Calculated properties

| Compound | Case | Theory | Remark | ¹⁷O NMR quadrupolar coupling parameter C_Q [MHz] |
|---|---|---|---|---|
| amorphous InGaZnO4 quenched at 3 K/ps | O atom (bonded to 1 In, 1 Ga and 1 Zn; 2.59 Å from the defect) at interstitial H (charge -1; as a hydroxyl; nearest metals Ga at 2.4 Å, In at 2.5 Å, Zn at 2.6 Å, In at 2.6 Å and Ga at 3.5 Å) | LAK on r2SCAN geometries | such values missed their lab check; a learned potential made the glass; metals trap two of the electrons, and in HSE06 such forms are almost never as stable as charge +1; includes a lasting rearrangement of the glass | 5.24 |